Simulation summary

Task: estimate the DFT-HSE06 result for interstitial O in alpha-Al2O3 (R-3c) (charge -1, spin 1/2, about C2 symmetry, nucleus: Al with 6 O at 1.86 to 1.99 Å, 2.78 Å from the atom with the most spin, mean of 2 alike) (remark: this charge is never the stable one; the isotropic part lacks core polarization).
Answer: isotropic ²⁷Al hyperfine coupling a -0.59 MHz and axial ²⁷Al hyperfine coupling b (A∥ = a + 2b) 0.54 MHz

Task: estimate the DFT-HSE06 result for C on Al's site in wurtzite AlN (P63mc) (charge +2, spin 1/2, about Cs symmetry, nucleus: Al with 4 N at 1.88 to 1.90 Å, 3.37 Å from the atom with the most spin) (remark: the isotropic part lacks core polarization).
Answer: isotropic ²⁷Al hyperfine coupling a 0.83 MHz and axial ²⁷Al hyperfine coupling b (A∥ = a + 2b) 0.59 MHz